Computed values

When N substituting for O in LiNbO2 (Cmcm) (under -1% of biaxial strain in the (11-20) plane, 6.25% N) is calculated with r2SCAN, the computed gap between filled and empty levels is 0.000 eV.
We ran PBE on a neutral interstitial fluorine atom (Fᵢ) in MgSiO₃ (C2/m, No. 12) (30-atom cell) and found that its computed gap between filled and empty levels is 0.000 eV.
We ran LDA on neutral interstitial molybdenum (Moᵢ) in MoSeTe (P6₃mc, No. 186) (24-atom cell) and found that its computed gap between filled and empty levels is 0.000 eV.
We ran PBEsol+D3 on SnGeSSe₃ (Pm, No. 6) and found that its computed gap between filled and empty levels is 0.000 eV.
When neutral interstitial zinc (Znᵢ) in MgCd₂Zn₃O₆ (P3m1, No. 156) (36-atom cell) is calculated with LAK, the computed gap between filled and empty levels is 0.000 eV.
We ran LDA on ZnGeN₂ (P3m1, No. 156) and found that its computed gap between filled and empty levels is 0.000 eV.
When Sb substituting for Se in SnSSe (P63mc) (under +1.6% of biaxial strain in the (0001) plane (on the ordered crystal's own axes), 1 in 8) is calculated with PBE+D3(BJ), the computed gap between filled and empty levels is 0.000 eV.
We ran r2SCAN on a neutral H interstitial in Cu2O (Pn-3m) (24-atom cell) and found that its computed gap between filled and empty levels is 0.000 eV.
We ran PBE on neutral interstitial copper (Cuᵢ) in 2H delafossite CuInO₂ (32-atom cell) and found that its computed gap between filled and empty levels is 0.000 eV.
We ran vdW-DF on a neutral Te vacancy (next to 3 Mo) in WMoTe4 (P-6m2) (24-atom cell) and found that its computed gap between filled and empty levels is 0.100 eV.
When a neutral tungsten vacancy (V_W) (site 2 of 2) in W₂Mo₂Se₇Te (P3m1, No. 156) (36-atom cell) is calculated with PBEsol, the computed gap between filled and empty levels is 0.000 eV.
We ran TPSS on a neutral magnesium vacancy (V_Mg) in Na₂MgSn (P6₃/mmc, No. 194) (under +1.5% of biaxial strain in the (0001) plane, 32-atom cell) and found that its computed gap between filled and empty levels is 0.000 eV.
We ran PBE+D3(BJ) on P substituting for S in GeSSe (P3m1) (1 in 9) and found that its computed gap between filled and empty levels is 0.000 eV.
When cadmium at the aluminum position (Cd_Al) (next to 3 As and 1 Bi) in Ga₂Al₂As₃Bi (Pm, No. 6) (25% Cd) is calculated with PBEsol, the computed gap between filled and empty levels is 0.000 eV.
When nitrogen at the oxygen position (N_O) (4-fold site) in InAlO₃ (R32, No. 155) (16.7% N) is calculated with HSE06@PBE, the computed gap between filled and empty levels is 1.680 eV, the net spin moment of the cell is 1 μB and the largest spin moment on one atom is 0.260 μB.
When FeBr₃ (R-3, No. 148) (under -2.4% of biaxial strain in the (0001) plane) is calculated with LDA (remark: doubtful: it relaxed to a cell whose proportions differ from the given one's by over 8%), the computed gap between filled and empty levels is 0.181 eV.
When phosphorus at the germanium position (P_Ge) in ordered Si₀.₈₇₅Ge₀.₁₂₅ (Cm, No. 8) (1 in 4) is calculated with PBE, the computed gap between filled and empty levels is 0.000 eV.
When nitrogen at the sulfur position (N_S) in PdSeS (P2₁/c, No. 14) (1 in 8) is calculated with rVV10 (remark: doubtful: the moment doesn't fit the electron count, so bands are partly filled on this k-mesh), the computed gap between filled and empty levels is 0.000 eV.
We ran PBEsol on a neutral bismuth-on-cobalt antisite defect (Bi_Co) in half-Heusler ZrCoBi (24-atom cell) and found that its computed gap between filled and empty levels is 0.000 eV.
We ran PBEsol on arsenic at the sulfur position (As_S) in a sheet of TiSSe (1 in 12) and found that its computed gap between filled and empty levels is 0.000 eV.
We ran LDA on indium at the tin position (In_Sn) in TiSn₂Se₆ (P-3m1, No. 164) (12.5% In) (remark: doubtful: the moment doesn't fit the electron count, so bands are partly filled on this k-mesh) and found that its computed gap between filled and empty levels is 0.000 eV.
When ordered In₀.₅Ga₀.₅As (P1, No. 1) is calculated with RPBE+D3+U, the computed gap between filled and empty levels is 0.000 eV.
We ran PBE on AgCuIn₂Te₄ (I-4, No. 82) and found that its computed gap between filled and empty levels is 0.024 eV.
When Cd₄SSe₂Te (P3m1, No. 156) is calculated with PBE, the computed gap between filled and empty levels is 0.033 eV.
When a neutral P interstitial in AlBNP (R3m) (28-atom cell) is calculated with optB88-vdW (remark: doubtful: the moment doesn't fit the electron count, so bands are partly filled on this k-mesh), the computed gap between filled and empty levels is 0.000 eV.
When a neutral interstitial lithium atom (Liᵢ) in MgZn₅O₆ (P3m1, No. 156) (36-atom cell) is calculated with PBEsol, the computed gap between filled and empty levels is 0.000 eV.
We ran HSEsol on phosphorus at the oxygen position (P_O) in Ba₂OI₂ (Ibam, No. 72) (1 in 10) and found that its computed gap between filled and empty levels is 1.411 eV, its net spin moment of the cell is 1 μB and its largest spin moment on one atom is 0.322 μB.
We ran r2SCAN on a neutral silicon vacancy (V_Si) in ordered Si₀.₅Sn₀.₅ (Imm2, No. 44) (32-atom cell) and found that its computed gap between filled and empty levels is 0.000 eV.
When a neutral arsenic vacancy (V_As) (site 3 of 5) in ordered Ga₀.₆Al₀.₄As (R3m, No. 160) (40-atom cell) is calculated with PBEsol+D3(BJ), the computed gap between filled and empty levels is 0.000 eV.
We ran r2SCANh on a neutral Si vacancy in PtSiS (P213) (24-atom cell) and found that its computed gap between filled and empty levels is 0.902 eV.
When antimony at the germanium position (Sb_Ge) in ordered Sn₀.₂₅Si₀.₂₅Ge₀.₅ (I-42d, No. 122) (1 in 16) is calculated with PBEsol, the computed gap between filled and empty levels is 0.000 eV.
When silicon at the phosphorus position (Si_P) in Al₂NP (Cm, No. 8) (under -2.25% of biaxial strain in the (10-10) plane (on the ordered crystal's own axes), 12.5% Si) is calculated with PBEsol, the computed gap between filled and empty levels is 0.000 eV.